We ran a collision-limit estimate on ωB97M-V//PBE0-D3(BJ) on the gas-phase reaction TiCl(OH)3 → Ti(OH)3 + Cl (remark: not checked against measurements) and found that its maximum possible log10 k∞ at 200 °C, k∞ in s⁻¹ is -26.8, its maximum possible log10 k∞ at 300 °C, k∞ in s⁻¹ is -19.2 and its maximum possible log10 k∞ at 400 °C, k∞ in s⁻¹ is -13.8. We ran a collision-limit estimate on r2SCAN-D4//PBE0-D3(BJ) on the gas-phase reaction TiCl3(OPh) → TiCl3 + OPh (remark: not checked against measurements) and found that its maximum possible log10 k∞ at 200 °C, k∞ in s⁻¹ is -18.0, its maximum possible log10 k∞ at 300 °C, k∞ in s⁻¹ is -11.6 and its maximum possible log10 k∞ at 400 °C, k∞ in s⁻¹ is -7.1. When the gas-phase reaction Ti(MeCp)(OH)3 → Ti(MeCp)(OH)2 + OH is calculated with a collision-limit estimate on r2SCAN-D4//PBE0-D3(BJ) (remark: not checked against measurements), the maximum possible log10 k∞ at 200 °C, k∞ in s⁻¹ is -27.3, the maximum possible log10 k∞ at 300 °C, k∞ in s⁻¹ is -19.4 and the maximum possible log10 k∞ at 400 °C, k∞ in s⁻¹ is -13.9. When the gas-phase reaction ZrCl3(NH2) → ZrCl3 + NH2 is calculated with a collision-limit estimate on ωB97M(2)//PBE0-D3(BJ) (remark: not checked against measurements), the maximum possible log10 k∞ at 200 °C, k∞ in s⁻¹ is -28.8, the maximum possible log10 k∞ at 300 °C, k∞ in s⁻¹ is -20.9 and the maximum possible log10 k∞ at 400 °C, k∞ in s⁻¹ is -15.3. We ran a collision-limit estimate on ωB97M(2)//PBE0-D3(BJ) on the gas-phase reaction SnMe3Br → SnMe3 + Br (remark: not checked against measurements) and found that its maximum possible log10 k∞ at 200 °C, k∞ in s⁻¹ is -23.4, its maximum possible log10 k∞ at 300 °C, k∞ in s⁻¹ is -16.4 and its maximum possible log10 k∞ at 400 °C, k∞ in s⁻¹ is -11.5. When the gas-phase reaction Zr(OMe)4(py) → Zr(OMe)4 + pyridine (py: pyridine) is calculated with a collision-limit estimate on CCSD(T)//PBE0-D3(BJ) (remark: not checked against measurements), the maximum possible log10 k∞ at 200 °C, k∞ in s⁻¹ is 11.1 and the maximum possible log10 k∞ at 300 °C, k∞ in s⁻¹ is 12.3. We ran a collision-limit estimate on ωB97M(2)//PBE0-D3(BJ) on the gas-phase reaction MnI2 → MnI + I (remark: not checked against measurements) and found that its maximum possible log10 k∞ at 200 °C, k∞ in s⁻¹ is -17.9, its maximum possible log10 k∞ at 300 °C, k∞ in s⁻¹ is -11.9 and its maximum possible log10 k∞ at 400 °C, k∞ in s⁻¹ is -7.6. We ran a collision-limit estimate on CCSD(T)//PBE0-D3(BJ) on the gas-phase reaction SiMe3(iPr) → SiMe3 + iPr (remark: not checked against measurements) and found that its maximum possible log10 k∞ at 200 °C, k∞ in s⁻¹ is -19.3, its maximum possible log10 k∞ at 300 °C, k∞ in s⁻¹ is -12.5 and its maximum possible log10 k∞ at 400 °C, k∞ in s⁻¹ is -7.7. We ran a collision-limit estimate on PBE0-D3(BJ) on the gas-phase reaction Mn(dmamp)2 → Mn(dmamp) + dmamp (dmamp: 1-dimethylamino-2-methyl-2-propoxo) (remark: not checked against measurements; the functionals disagree widely) and found that its maximum possible log10 k∞ at 200 °C, k∞ in s⁻¹ is -22.8, its maximum possible log10 k∞ at 300 °C, k∞ in s⁻¹ is -15.0 and its maximum possible log10 k∞ at 400 °C, k∞ in s⁻¹ is -9.5. When the gas-phase reaction Ge(iBu)4 → Ge(iBu)3 + iBu is calculated with a collision-limit estimate on ωB97M-V//PBE0-D3(BJ) (remark: not checked against measurements), the maximum possible log10 k∞ at 200 °C, k∞ in s⁻¹ is -14.0, the maximum possible log10 k∞ at 300 °C, k∞ in s⁻¹ is -7.6 and the maximum possible log10 k∞ at 400 °C, k∞ in s⁻¹ is -3.2. When the gas-phase reaction GaH3(C2H4) → GaH3 + C2H4 is calculated with a collision-limit estimate on r2SCAN-D4//PBE0-D3(BJ) (remark: not checked against measurements; a ligand is only loosely held), the maximum possible log10 k∞ at 200 °C, k∞ in s⁻¹ is 11.4, the maximum possible log10 k∞ at 300 °C, k∞ in s⁻¹ is 12.2 and the maximum possible log10 k∞ at 400 °C, k∞ in s⁻¹ is 12.7. We ran a collision-limit estimate on CCSD(T)//PBE0-D3(BJ) on the gas-phase reaction RuCpH(CO)2 → RuCpH(CO) + CO (remark: not checked against measurements) and found that its maximum possible log10 k∞ at 200 °C, k∞ in s⁻¹ is -8.1, its maximum possible log10 k∞ at 300 °C, k∞ in s⁻¹ is -3.4 and its maximum possible log10 k∞ at 400 °C, k∞ in s⁻¹ is -0.2. When the gas-phase reaction SiH3(CH2SiMe3) → SiH3 + CH2SiMe3 is calculated with a collision-limit estimate on ωB97M(2)//PBE0-D3(BJ) (remark: not checked against measurements), the maximum possible log10 k∞ at 200 °C, k∞ in s⁻¹ is -22.1, the maximum possible log10 k∞ at 300 °C, k∞ in s⁻¹ is -14.9 and the maximum possible log10 k∞ at 400 °C, k∞ in s⁻¹ is -9.8. When the gas-phase reaction AlHBr2 → AlBr2 + H is calculated with a collision-limit estimate on ωB97M-V//PBE0-D3(BJ) (remark: not checked against measurements), the maximum possible log10 k∞ at 200 °C, k∞ in s⁻¹ is -21.8, the maximum possible log10 k∞ at 300 °C, k∞ in s⁻¹ is -15.1 and the maximum possible log10 k∞ at 400 °C, k∞ in s⁻¹ is -10.4. When the gas-phase reaction WO2(OEt)2 → WO2(OEt) + OEt is calculated with a collision-limit estimate on ωB97M-V//PBE0-D3(BJ) (remark: not checked against measurements), the maximum possible log10 k∞ at 200 °C, k∞ in s⁻¹ is -28.1, the maximum possible log10 k∞ at 300 °C, k∞ in s⁻¹ is -19.6 and the maximum possible log10 k∞ at 400 °C, k∞ in s⁻¹ is -13.7. When the gas-phase reaction SiCp(NMe2)3 → Si(NMe2)3 + Cp is calculated with a collision-limit estimate on r2SCAN-D4//PBE0-D3(BJ) (remark: not checked against measurements), the maximum possible log10 k∞ at 200 °C, k∞ in s⁻¹ is -10.2, the maximum possible log10 k∞ at 300 °C, k∞ in s⁻¹ is -4.8 and the maximum possible log10 k∞ at 400 °C, k∞ in s⁻¹ is -0.9. When the gas-phase reaction Rh(acac)(C2H4)2 → Rh(C2H4)2 + acac (acac: acetylacetonato) is calculated with a collision-limit estimate on ωB97M(2)//PBE0-D3(BJ) (remark: not checked against measurements), the maximum possible log10 k∞ at 200 °C, k∞ in s⁻¹ is -21.7, the maximum possible log10 k∞ at 300 °C, k∞ in s⁻¹ is -14.1 and the maximum possible log10 k∞ at 400 °C, k∞ in s⁻¹ is -8.9. When the gas-phase reaction [ZnMeBr]2 → 2 ZnMeBr is calculated with a collision-limit estimate on r2SCAN-D4//PBE0-D3(BJ) (remark: not checked against measurements), the maximum possible log10 k∞ at 200 °C, k∞ in s⁻¹ is 8.7, the maximum possible log10 k∞ at 300 °C, k∞ in s⁻¹ is 10.0 and the maximum possible log10 k∞ at 400 °C, k∞ in s⁻¹ is 10.9. When the gas-phase reaction SbH2(NHMe) → SbH2 + NHMe is calculated with a collision-limit estimate on CCSD(T)//PBE0-D3(BJ) (remark: not checked against measurements), the maximum possible log10 k∞ at 200 °C, k∞ in s⁻¹ is -7.0, the maximum possible log10 k∞ at 300 °C, k∞ in s⁻¹ is -2.6 and the maximum possible log10 k∞ at 400 °C, k∞ in s⁻¹ is 0.5. When the gas-phase reaction Pt(CO)3(PH3) → Pt(CO)3 + PH3 is calculated with a collision-limit estimate on PBE0-D3(BJ) (remark: not checked against measurements), the maximum possible log10 k∞ at 200 °C, k∞ in s⁻¹ is 10.1, the maximum possible log10 k∞ at 300 °C, k∞ in s⁻¹ is 11.4 and the maximum possible log10 k∞ at 400 °C, k∞ in s⁻¹ is 12.3. We ran a collision-limit estimate on PBE0-D3(BJ) on the gas-phase reaction GeCpCl3 → GeCl3 + Cp (remark: not checked against measurements) and found that its maximum possible log10 k∞ at 200 °C, k∞ in s⁻¹ is -6.9, its maximum possible log10 k∞ at 300 °C, k∞ in s⁻¹ is -2.2 and its maximum possible log10 k∞ at 400 °C, k∞ in s⁻¹ is 1.0. When the gas-phase reaction Nb(NtBu)(OiPr)3 → Nb(NtBu)(OiPr)2 + OiPr is calculated with a collision-limit estimate on ωB97M-V//PBE0-D3(BJ) (remark: not checked against measurements), the maximum possible log10 k∞ at 200 °C, k∞ in s⁻¹ is -28.1, the maximum possible log10 k∞ at 300 °C, k∞ in s⁻¹ is -19.4 and the maximum possible log10 k∞ at 400 °C, k∞ in s⁻¹ is -13.3. We ran a collision-limit estimate on CCSD(T)//PBE0-D3(BJ) on the gas-phase reaction Ni(PF3)2 → Ni(PF3) + PF3 (remark: not checked against measurements) and found that its maximum possible log10 k∞ at 200 °C, k∞ in s⁻¹ is 0.8, its maximum possible log10 k∞ at 300 °C, k∞ in s⁻¹ is 3.8 and its maximum possible log10 k∞ at 400 °C, k∞ in s⁻¹ is 5.8. We ran a collision-limit estimate on CCSD(T)//PBE0-D3(BJ) on the gas-phase reaction GaMe2(dmp) → GaMe2 + dmp (dmp: 3-dimethylaminopropyl) (remark: not checked against measurements) and found that its maximum possible log10 k∞ at 200 °C, k∞ in s⁻¹ is -21.6, its maximum possible log10 k∞ at 300 °C, k∞ in s⁻¹ is -14.2 and its maximum possible log10 k∞ at 400 °C, k∞ in s⁻¹ is -9.0.